Simulation summary

crystal & system & theory & remark & result \\
\hline
gaseous WF5(NHtBu) & name: (tert-butylamido)pentafluorotungsten & ωB97X-D3(BJ) & - & zero-point energy 4.123 eV \\
gaseous Sb(SH)2⁻ & singlet, anion of: bis(sulfanyl)antimony & ωB97X-D3(BJ) & - & zero-point energy 0.505 eV; lowest harmonic wavenumber 119 cm-1; highest harmonic wavenumber 2720 cm-1 \\
gaseous SbCl2(NHMe)⁺ & doublet, cation of: dichloro(methylamido)antimony & ωB97X-D3(BJ) & the ion is at best metastable & zero-point energy 1.495 eV \\
gaseous SiI(NMe2)⁺ & doublet, cation of: (dimethylamido)iodosilicon & ωB97X-D3(BJ) & - & zero-point energy 2.317 eV \\
gaseous Ta(tBu)F4⁻ & doublet, anion of: (tert-butyl)tetrafluorotantalum & ωB97X-D3(BJ) & - & zero-point energy 3.484 eV \\
gaseous CH2Cl2⁺ & doublet, cation of: dichloromethane & ωB97X-D3(BJ) & - & zero-point energy 0.803 eV; lowest harmonic wavenumber 310 cm-1; highest harmonic wavenumber 3263 cm-1 \\
gaseous BMe(NMe2) & name: (dimethylamido)(methyl)boron & ωB97X-D3(BJ) & - & zero-point energy 3.343 eV \\
gaseous Ti(SH)3 & name: tris(sulfanyl)titanium & ωB97X-D3(BJ) & - & zero-point energy 0.710 eV; lowest harmonic wavenumber 71 cm-1; highest harmonic wavenumber 2726 cm-1 \\
gaseous GeMeCl2⁺ & singlet, cation of: dichloro(methyl)germanium & ωB97X-D3(BJ) & - & zero-point energy 1.081 eV; lowest harmonic wavenumber 27 cm-1; highest harmonic wavenumber 3199 cm-1 \\
gaseous Ir(Me-amd)(C2H4)⁻ & doublet, anion of: (N,N'-dimethylacetamidinato)(ethylene)iridium & ωB97X-D3(BJ) & - & zero-point energy 4.969 eV \\
gaseous CF⁺ & singlet, cation of: carbon monofluoride & ωB97X-D3(BJ) & - & zero-point energy 0.112 eV; harmonic wavenumber 1807 cm-1 \\
gaseous CF2Br⁻ & singlet, anion of: bromodifluoromethyl radical & ωB97X-D3(BJ) & - & zero-point energy 0.208 eV \\
gaseous Ru(allyl)Cl(CO)⁻ & doublet, anion of: (allyl)(carbonyl)chlororuthenium & ωB97X-D3(BJ) & - & zero-point energy 2.153 eV \\
gaseous SnCl3(OSiH3)⁻ & doublet, anion of: trichloro(siloxo)tin & ωB97X-D3(BJ) & - & zero-point energy 0.879 eV \\
gaseous GeHEt⁺ & doublet, cation of: ethylhydridogermanium & ωB97X-D3(BJ) & - & zero-point energy 1.929 eV \\
gaseous Hf(MeCp)2Me⁻ & singlet, anion of: methylbis(methylcyclopentadienyl)hafnium & ωB97X-D3(BJ) & - & zero-point energy 6.954 eV \\